Ti2FeIr2PdZnGa [I212121, #24]
functional: r2SCAN
density of electronic states g(E) within roughly 0.4 eV on either side of the Fermi level: 0.383 states/eV per atom
DOS spin polarization near EF: -3.10 %
largest single-site spin moment (m_max): 1.329 Bohr magnetons
Ti2FeIr2PdZn2–Ti2FeIr2PdGa2 mixing energy (P-4m2 endmembers as reference): -19.14 meV atom⁻¹

intermetallic TiNbGaAl [Pmmm, #47], zinc incorporated on the aluminum sublattice, 1/8 substitution
functional: PBEsol
density of electronic states g(E) within roughly 0.4 eV on either side of the Fermi level: 0.567 states/eV per atom

ordered W0.75Mo0.25Si2 [P4/mmm, #123], iron incorporated on the molybdenum sublattice, 1/4 substitution
functional: BEEF-vdW
density of electronic states g(E) within roughly 0.4 eV on either side of the Fermi level: 0.143 states/eV per atom
DOS spin polarization near EF: 9.62 %
net spin magnetisation per cell: 1.548 Bohr magnetons
largest single-site spin moment (m_max): 1.400 Bohr magnetons

intermetallic Ir3Rh [P4/mmm, #123], nickel incorporated on the iridium sublattice (next to 12 Ir), 1/24 substitution
functional: HSE06
density of electronic states g(E) within roughly 0.4 eV on either side of the Fermi level: 0.768 states/eV per atom